Calculated properties

the reaction SiH2Cl2* → SiH2Cl* + Cl* on Si-terminated Mo3Si(110) precovered with 8.9 Cl per nm², 1.35 nm² cell by RPBE//rev-vdW-DF2 (remark: it may split as it lands; the layer rearranges into a higher form than its reference, and a lower one may exist; DFT didn't follow the whole path; the reactant is unbound in this method, so this means little) → activation energy from the adsorbed reactant 4.31 eV
tetragonal (P42/nmc) ZrO2 with Ga on 12.5% of the cation sites and compensating vacancies on 3.12% of the O sites, clamped to the polar phase's (111) plane at 0% biaxial strain, in its own lowest orientation, one quasi-random Zr28Ga4O62 cell by DFT (LDA) (remark: not checked against measurements; the tetragonal cell is distorted, and is tetragonal only on average) → one third of the trace of the optical dielectric tensor 5.36
amorphous In-Ga-Zn oxide (In:Ga:Zn = 1:3:6), Ga atom (bonded to 5 O; 3.68 Å from the defect) at interstitial H (charge +1; as a hydroxyl; nearest metals Ga at 2.4 Å, Ga at 2.5 Å, Zn at 2.8 Å, In at 3.4 Å and Zn at 3.5 Å) by LAK on r2SCAN geometries (remark: such values missed their lab check; a learned potential made the glass) → gallium-71 quadrupolar coupling C_Q 26.9 MHz
Si-O cleavage by aqueous HF/HCl in a Si(OSiH₃)(OH)₂-OH cluster representing SiO₂, 3 further explicit waters, etchant at 1 mol/L, its parts already together, an alternative to the lowest path found, associative path by ωB97M-V/C-PCM//B3LYP-D4 (remark: this method missed its lab check) → activation free energy at 25 °C (largest rise from the reactants or any earlier minimum) 58.5 kJ/mol
reaction Ru(cymene)(chd)* + O* → Ru(cyclo[C(CH(CH3)2)CHCHC(CH2)CHCH])(chd)* + OH* on Ru(0001) precovered with 5.0 O per nm², 1.59 nm² cell, chd: 1,3-cyclohexadiene, cymene: p-cymene by harmonic transition-state theory on rev-vdW-DF2 (remark: this method missed its lab check on clean surfaces' barriers; may be too fast, as any rise to the separated fragments isn't counted) → lg(kf/s⁻¹) at 200 °C, site-normalised, unit coverages 0.4, lg(kf/s⁻¹) at 300 °C, site-normalised, unit coverages 2.6, lg(kf/s⁻¹) at 400 °C, site-normalised, unit coverages 4.1
gaseous ZrCl3(NHMe), name: trichloro(methylamido)zirconium by binary-encounter-Bethe (BEB) theory on G0W0 levels//ωB97X-D3(BJ) (remark: not checked against measurements) → total electron impact ionisation cross-section at 100 eV 19.3 Å², total electron impact ionisation cross-section at 200 eV 15.0 Å², total electron impact ionisation cross-section at 500 eV 8.69 Å², total electron impact ionisation cross-section at 1000 eV 5.23 Å²
amorphous gallium-zinc oxide (2:1 Ga:Zn), O atom (neighbours Zn at 1.95 Å (which has 4 O), Ga at 2.02 Å (4 O), Zn at 2.05 Å (4 O), Zn at 2.12 Å (4 O); 3.97 Å from the defect) at an O vacancy (charge +2; the missing O was bonded to 3 Ga; nearest metals Ga at 2.5 Å, Ga at 3.3 Å, Zn at 3.3 Å, Zn at 3.4 Å and Ga at 3.5 Å), 1 eV broadening, energy scale calibrated to ZnO's measured peak by r2SCAN with half a core hole (remark: such values missed their lab check; a learned potential made the glass; includes a lasting rearrangement of the glass) → O K-edge absorption onset at a cross section of 0.25 Mb 532.37 eV, O K-edge XAS intensity-weighted average energy (IWAE, 528–548 eV) 538.71 eV, O K-edge NEXAFS peak position (1st of 2) 534.7 eV, O K-edge absorption peak energy (2nd of 2 peaks) 539.7 eV
clean GaN(101̄0) surface, ordered monolayer of the phosphonic acid C6H6F9O3P (R-PO(OH)2 → RPO3H* + H*, R = 1H,1H,2H,2H-perfluorohexyl, H* on a surface anion), 2.43 molecules per nm², 2 per cell by rev-vdW-DF2 (remark: this kind of calculation missed its lab check; such tilts were far too large; protons moved, so the layer isn't quite the equation's product) → mean θ_tilt (tail axis to surface normal) 63.5 °
reactant complex for gas-phase abstraction from RhH(PF₃)₄ by OH to give Rh(PF₃)₄ and H₂O, doublet by ωB97X-D3(BJ) → r(Rh–H) of the scissile bond 1.59 Å, Mayer bond order of the Rh–H bond broken in the reaction 0.76, d(O–H) for the bond formed by the reaction 2.88 Å, Mayer bond order of the O–H bond formed in the reaction 0.00
α-cristobalite SiO₂(101) surface with 4.9 single silanol groups per nm², band of the O-H stretch of weakly hydrogen-bonded OH bonded to Hf and Si (one mode per cell) at the reacting site after the step O-HfBr3* + NH3 → O-HfBr2(NH2)* + HBr (earlier: HfBr4 binds at O-H and loses Br as HBr), 1.6 nm² cell by r2SCAN+rVV10 (remark: not checked against measurements; the product may have lower forms) → infrared band strength per cell for out-of-plane polarisation 14 km/mol
cubic yttrium oxide in Ia3̄, nearest-neighbor Al_Y–Zr_Y pair, in its lowest form at each charge by DFT-HSE06 (remark: the supercell may bias an open shell's anisotropy; not checked against measurements) → ΔE^f (q = +2, EF = Ev, hydrostatic, ΔV/V0 = -1.5%) -254 meV, ΔE^f (q = +2, EF = Ev, hydrostatic, ΔV/V0 = +1.5%) 239 meV, change in defect formation energy at -2% biaxial strain in the (001) plane, most favorable orientation, charge state +2, Fermi level at the VBM -378 meV, change in defect formation energy at +2% biaxial strain in the (001) plane, most favorable orientation, charge state +2, Fermi level at the VBM 358 meV, strain-induced shift in formation energy for the lowest-energy defect orientation, uniaxial stress along [110], -1% strain, q = +2, EF = E_VBM -85 meV, strain-induced shift in formation energy for the lowest-energy defect orientation, uniaxial stress along [110], +1% strain, q = +2, EF = E_VBM 54 meV
O diffusion into the Si-terminated IrSi(011) surface, axes b < a < c, the most weakly bound atom of an adsorbed layer of 10.2 O atoms/nm² (8 per cell), with the others left on the surface, from its most stable site on the surface to that up to 2.15 Å deep by RPBE + harmonic transition-state theory on rescaled rev-vdW-DF2 geometries and vibrations (remark: not checked against measurements; the layer reconstructs the surface, and other reconstructions may be lower; a whole plane shifted sideways, so it may depend on the slab's size; the highest saddle may be that of a move along the surface; the saddle leads to a state with a displaced host atom) → log₁₀ rate constant (s⁻¹) at 200 °C -14.1, log₁₀ rate constant (s⁻¹) at 300 °C -9.4, log₁₀ rate constant (s⁻¹) at 400 °C -6.0
TaN (tantalum nitride) in P6̄2m, Irᵢ center by RPBE on r2SCAN geometries (remark: not checked against measurements; may not be converged with the cell's size) → Ir defect formation energy (reference: elemental bulk Ir) 7.36 eV
fluorinated wurtzite ZnO(10-10), with 11.9 F per nm², band of the antisymmetric Zn-O stretch of O bonded to four Zn (8 modes per cell), 1.3 nm² cell by r2SCAN+rVV10 → mean internuclear distance r of the bonds taking part in the stretch 1.965 Å, bond-projected interatomic force constant in Cartesian coordinates 6.3 eV/Å²
CdTe (cadmium telluride) in F4̄3m, interstitial Ag atom at the Te-core interstitial Frank partial, Burgers vector 1/3⟨111⟩, line along ⟨110⟩, fault plane (111), lowest core structure found, one defect per 18.5 Å of line by DFT-r2SCAN (remark: this method missed its lab check in Si; the clean core has a lower form, which was corrected for; includes the potential of a charged line, which depends on the cell) → binding energy to the dislocation in charge state +1 (positive = attractive) 0.69 eV
In-Ga-Zn oxide (amorphous, 3:2:1 metal atomic ratio), In atom (bonded to 7 O at 2.10 to 2.39 Å), defect-free, quenched sample 6 by DFT-r2SCAN (remark: such values missed their lab check, which had only other elements; a learned potential made the glass) → ¹¹⁵In quadrupolar coupling constant C_Q 184 MHz, quadrupolar asymmetry parameter ηQ 0.19
ZnInGaO4 in R3m, Pt on Ga's site, ordered model, neutral, 1 unpaired electron by DFT-r2SCAN → off-centre shift of platinum relative to the lattice site 0.25 Å
Al₃O₃N in the amorphous state, reaction Al-O + NH3 → Al-NH2 + H-O of one molecule with one Al-O bond, at one 1.98 Å bond picked for a low transition state, with the attacked Al bonded to 4 O and 1 N, and the leaving O to 3 Al at angles of 89° and 138° to the bond by transition-state theory on r2SCAN+rVV10 (remark: not checked against measurements; a learned potential made the glass; other bonds change too; the search is unsure in glasses with a metal; rough, as the saddle's unstable mode wasn't resolved; the attacked bond doesn't fully break; a higher saddle may lie on the way; no tunnelling or back reaction) → log10(r/s⁻¹) for the per-bond rate r at 400 °C and an equilibrium gas pressure of 1 bar -3.7, log10(r/s⁻¹) for the per-bond rate r at 900 °C and an equilibrium gas pressure of 1 bar -0.4
an O vacancy near the interface of amorphous La2O3 on amorphous HfO2, 5.7 Å into the amorphous La2O3 from interface 1, at a site bonded to 4 La by DFT-HSE06 (remark: one site in one model; a metastable level; the glass itself may hold the carrier; a lower electronic state wasn't relaxed; a nearby site is lower; a lower state of another sort isn't counted; not converged with the cell's size; this method missed its lab check) → Fermi level above the amorphous La₂O₃ VBM at which charge states +1 and 0 have equal formation energy 4.08 eV, energy from the +1/0 transition level up to the amorphous La₂O₃ CBM 0.64 eV, Fermi level above the amorphous HfO₂ VBM at which charge states +1 and 0 have equal formation energy 4.80 eV, energy from the +1/0 transition level up to the amorphous HfO₂ CBM 0.76 eV
intermediate in the aqueous oxidation of the Si-Ge bond of SiH(GeH3)(OH)-GeH3 (a cluster model of SiGe) by H2O2 with HF, 3 further explicit waters, etchant at 1 mol/L, its parts already together, multistep oxidation; at this point: adduct by ωB97M-V/SMD//B3LYP-D4 → Wiberg bond order between the central Si and the leaving Ge 0.96, IAO partial charge of the central Si 0.69 e, IAO charge on the leaving Ge 0.21 e
β-silicon nitride, Os_Si center, charge +1, spin 1/2, about Cs symmetry, nucleus: Si with 4 N at 1.71 to 1.75 Å, 3.06 Å from the atom with the most spin, mean of 2 alike by PBEsol on HSE06 geometries → integrated spin magnetization in the atom's Voronoi volume 0.006 electrons
a single Ru adatom on monolayer WS2 under 1.5% of biaxial tension by HSE06//r2SCAN+rVV10 (remark: the same calculation in r2SCAN+rVV10 missed its lab check on barriers) → minimum activation energy for surface diffusion by hopping 0.935 eV
the reaction Mo(CH2CHCH2)Cp(CO)2* → Mo(cyclo[CCHCHCHCH])(CH2CHCH2)(CO)2* + H* on Mo(321) precovered with 1.8 CH2CHCH2 per nm², 1.67 nm² cell by optB88-vdW//rev-vdW-DF2 (remark: the same calculation in rev-vdW-DF2 missed its lab check on clean surfaces' barriers; the layer rearranges into a higher form than its reference, and a lower one may exist; an adsorbate's ring lies on the surface, and has nearly left its metal; the search may have missed a lower arrangement of the layer) → activation energy from the adsorbed reactant 1.04 eV
Sb in place of one Ti atom 1.0 Å below the Si-terminated C49-TiSi2(021) surface, axes a < c < b, Sb relaxes off the site by rev-vdW-DF2 (remark: this method missed its lab check on pure metals; the real surface would probably be partly covered by its own adatoms; metastable, as the impurity lies lower away from the site) → energy change on replacing one titanium atom with antimony drawn from gaseous SbH₃ less 3/2 H₂, the removed atom going to solid titanium 0.85 eV